crystal & case & theory & remark & result \\
\hline
Si(001) 2×1 surface, H-terminated away from the reaction site, with one Sn atom immediately beneath the site & reaction Cl* + H* → HCl(g) (recombinative desorption) at the two atoms of one dimer (Si-Cl and Si-H), 2.36 nm² surface cell & rev-vdW-DF2//r²SCAN+rVV10 & not checked against measurements & ΔE_rxn (separated products) 2.71 eV \\
dried amorphous SiO2 with 1.4 × 10¹⁴ free OH/cm² and strained, exposed surface Si & reaction SiH3Me → SiH2Me* + H* (opening one of the surface's Si-O bonds; SiH3Me = methylsilane), 1.45 nm² periodic slab, gas held at 10 Pa & transition-state theory on r²SCAN+rVV10 & this method missed its lab check on sticking probabilities; one patch of a glass that a learned potential made; the slab has a lower form & Arrhenius activation energy of the reaction from the adsorbed state at 250 °C 0.25 eV; base-10 logarithm of the Arrhenius A factor for reaction from the adsorbed precursor state in s⁻¹ at 250 °C 10.8; decadic logarithm of the rate coefficient in s⁻¹ for reaction out of the adsorbed state at 250 °C 8.4; log10(k_−1/s⁻¹) for the reverse step at 250 °C -2.5; log10 of the forward turnover frequency in s⁻¹ at 250 °C, neglecting the reverse reaction 0.7 \\
a single Cu adatom at a close-packed step, with Ru in every second site of its edge, of Cu(100) & - & transition-state theory on RPBE with PBEsol's prefactor & the same calculation in r2SCAN+rVV10 missed its lab check on barriers; the added element's arrangement is assumed & Γ_hop per path on the terrace at 25 °C 8000 s⁻¹; Γ_hop per path on the terrace at 100 °C 440000 s⁻¹; Γ_hop per path on the terrace at 250 °C 4.3e+07 s⁻¹; Γ_hop per path on the terrace at 400 °C 5.4e+08 s⁻¹ \\
initially bare amorphous InGaZnO4, after replacing 6.0 O per nm² by 2 Br each & removal of one surface atom as GaBr3(g), 1.16 nm² cell & RPBE//r²SCAN+rVV10 & not checked against measurements; a rebuilt layer, which a real surface needn't reach; an upper bound; one patch of a glass that a learned potential made & removal energy at the easiest site found, with any ligands taken from the surface 1.29 eV \\